monoclinic HfO2 in P21/c, Si on Hf's site next to Ta on Hf's site, charge 0, spin 1/2, about C1 symmetry by HSE => summed spin population Σρ(Hf) 0.04 electrons, summed spin population Σρ(O) 0.34 electrons, summed spin population Σρ(Si) 0.60 electrons, summed spin population Σρ(Ta) 0.01 electrons